Calculated properties

reaction Co(tmeda)Cl2(g) + 16/3 SiH2I2(g) → CoSi2(s) + tmeda(g) + 8/3 SiI4(g) + 2/3 SiHCl3(g) + 5 H2(g), tmeda: tetramethylethylenediamine by ωB97M(2) with measured sublimation enthalpies and rev-vdW-DF2's formation energy of the solid (remark: the same calculation in ωB97M-V missed its lab check) → enthalpy of reaction at 298 K -1.77 eV